Crystal & Method & Remark & Glass-limit thermal conductivity at 300 K from Cahill's formula [W/mK] & High-T Cahill-Watson-Pohl minimum thermal conductivity [W/mK] & vL [km/s] & Transverse speed of sound [km/s] \\
\hline
a-Si-Al-O (cation ratio Si:Al = 95:5) & r²SCAN+rVV10 & a learned potential made the glass; the cells have voids & 1.1 & 1.2 & 5.97 & 3.64 \\
amorphous Si75Al25 oxynitride with 49% N & r²SCAN+rVV10 & a learned potential made the glass & 1.4 & 2.0 & 8.45 & 4.88 \\
a-HZO (Zr:Hf = 57:43) & r²SCAN+rVV10 & a learned potential made the glass & 0.99 & 1.1 & 5.31 & 2.73 \\
a-(Hf0.6Zr0.28Ti0.12)O2 & r²SCAN+rVV10 & a learned potential made the glass & 0.98 & 1.1 & 5.21 & 2.69 \\